Calculated properties

We ran rVV10 on B2NP (P-6m2) and found that its formation energy is 0.10 eV per atom.